Simulation summary

Q: What does r²SCAN give for BaSbBiO6 (space group P312)?
A: The energy of formation is -1.78 eV/atom.

Q: What does DFT-LDA give for NbPt3 (space group P4/mmm)?
A: The energy of formation is -0.46 eV/atom.

Q: What does PET-OMat-S (machine-learned potential) give for Sn3Ge3SeSTe4 (space group Cm)?
A: The energy of formation is -0.23 eV/atom.

Task: estimate the r2SCAN+D3(BJ) result for YMnSi (space group P4/nmm).
Answer: energy of formation -0.66 eV/atom

Q: What does PET-MAD-S 1.6 (machine-learned potential) give for Ti5Au (space group Cmmm)?
A: The energy of formation is -0.20 eV/atom.

Task: estimate the OFR2 result for NbNi5 (space group Cmmm) (remark: doubtful: it includes the strain energy of another functional's geometry).
Answer: energy of formation -0.19 eV/atom

Q: What does r²SCAN give for HfMoGe2 (space group R-3m)?
A: The energy of formation is -0.10 eV/atom.

Task: estimate the PET-OMat-S (machine-learned potential) result for CaYNi2As2 (space group P-3m1).
Answer: energy of formation -0.95 eV/atom

Task: estimate the RPA@r2SCAN result for MgTiCu2Ga2 (space group P-3m1).
Answer: energy of formation -0.30 eV/atom

Task: estimate the GGA-PBEsol result for Zr2TaN3 (space group Immm).
Answer: energy of formation -1.65 eV/atom

Task: estimate the GGA-PBEsol result for Mg2Cd4Se3STe2 (space group P1).
Answer: energy of formation -0.69 eV/atom

Task: estimate the TM result for TiCoPtGa (space group I-4m2).
Answer: energy of formation -0.70 eV/atom